First-principles data

low-density non-crystalline InGaZnO₄ (mass density 5.24 g/cm³), O atom (bonded to 2 Ga and 2 Zn at 1.85 to 2.13 Å), defect-free, quenched sample 4 / r2SCAN (remark: such values missed their lab check; a learned potential made the glass) / ¹⁷O quadrupole coupling constant (C_Q): 3.22 MHz / asymmetry parameter η of the electric field gradient tensor: 0.26
a-InGaZnO (In:Ga:Zn = 10:1:1), O atom (bonded to 3 In and 1 Zn; 3.50 Å from the defect) at interstitial H (charge -1; as H on metal; nearest metals In at 1.8 Å, In at 2.7 Å, In at 2.7 Å, In at 3.1 Å and In at 3.1 Å) / HSE06 on r2SCAN geometries (remark: such values missed their lab check; a learned potential made the glass; usually not the lowest form at this charge) / ¹⁷O quadrupole coupling constant (C_Q): -2.26 MHz
a-InGaZnO (In:Ga:Zn = 4:1:1), O atom (bonded to 2 In and 1 Ga at 1.82 to 2.16 Å), defect-free, quenched sample 3 / r2SCAN (remark: such values missed their lab check; a learned potential made the glass) / ¹⁷O quadrupole coupling constant (C_Q): 5.47 MHz / asymmetry parameter η of the electric field gradient tensor: 0.20
amorphous oxide of In and Ga in the atomic ratio 1:1, O atom (bonded to 2 In and 1 Ga; 2.84 Å from the defect) at an O vacancy holding two H (charge +2; as one H on metal and a hydroxyl; the missing O was bonded to 1 In and 2 Ga; nearest metals Ga at 1.8 Å, Ga at 1.9 Å, In at 2.4 Å, Ga at 3.4 Å and In at 3.8 Å) / HSE06 on r2SCAN geometries (remark: such values missed their lab check; a learned potential made the glass; the sign means little, as η is near 1) / ¹⁷O quadrupole coupling constant (C_Q): 4.73 MHz
amorphous form of Ga₂O₃, O atom (bonded to 3 Ga; 1.95 Å from the defect) at an O vacancy (charge +2; the missing O was bonded to 3 Ga; nearest metals Ga at 2.2 Å, Ga at 2.4 Å, Ga at 2.7 Å, Ga at 3.4 Å and Ga at 3.5 Å) / r2SCAN (remark: such values missed their lab check; a learned potential made the glass) / ¹⁷O quadrupole coupling constant (C_Q): 5.15 MHz / asymmetry parameter η of the electric field gradient tensor: 0.88
a-InGaZnO (In:Ga:Zn = 3:1:2), O atom (bonded to 1 In and 2 Zn at 1.92 to 2.05 Å), defect-free, quenched sample 1 / r2SCAN with semicore states (remark: such values missed their lab check; a learned potential made the glass) / ¹⁷O quadrupole coupling constant (C_Q): 4.55 MHz
a-InGaZnO (In:Ga:Zn = 4:2:3), O atom (bonded to 3 In and 1 Zn; 3.14 Å from the defect) at an O vacancy holding two H (charge +2; as one H on metal and a hydroxyl; the missing O was bonded to 3 In; nearest metals In at 2.0 Å, In at 2.2 Å, In at 2.2 Å, Ga at 3.0 Å and Zn at 3.1 Å) / r2SCAN (remark: such values missed their lab check; a learned potential made the glass) / ¹⁷O quadrupole coupling constant (C_Q): -3.83 MHz / asymmetry parameter η of the electric field gradient tensor: 0.54
a-InGaZnO (In:Ga:Zn = 1:2:1), O atom (bonded to 2 Ga and 1 Zn; 3.02 Å from the defect) at an O vacancy (charge 0; the missing O was bonded to 1 In, 2 Ga and 1 Zn; nearest metals In at 1.4 Å, Ga at 1.8 Å, Zn at 2.5 Å, Ga at 2.5 Å and Ga at 3.5 Å) / HSE06 on r2SCAN geometries (remark: such values missed their lab check; a learned potential made the glass) / ¹⁷O quadrupole coupling constant (C_Q): 4.74 MHz